compound  space group  functional  average partial charge on barium by Bader partitioning [e]  average partial charge on lanthanum by Bader partitioning [e]  average partial charge on manganese by Bader partitioning [e]  average partial charge on oxygen by Bader partitioning [e]
BaLa2Mn3O9  P-3c1  r2SCAN+U  1.56  2.17  1.86  -1.27